Computed values

* Cs2POF5 (space group I4mm): r²SCAN (remark: doubtful: two programs disagree under PBEsol) ρ 3.842 g/cm3, cell parameter a 6.126 Å, lattice parameter c 9.393 Å
* tetragonal Hf2ZrVN4 (space group P4mm): GGA-PBEsol (remark: not the ground state) ρ 10.51 g/cm3, mean distance to the closest neighbouring atom 2.154 Å, cell parameter a 3.144 Å, lattice parameter c 8.872 Å, average nearest-neighbor distance at the 6-coordinate V site 2.206 Å